Calculated properties

Within r²SCAN+rVV10, Cu2SnSeS2 [Cc] is found to have a density of 5.20 g/cm³, an energy above competing phases of 21 meV/atom and a cohesive energy of 3.81 eV/atom. Within r²SCAN, the neutral Pd vacancy (VPd) in Gd<sub>5</sub>Pd<sub>2</sub>Sb [I4/mcm] (Pd-rich conditions) is found to have a formation energy of 2.38 eV.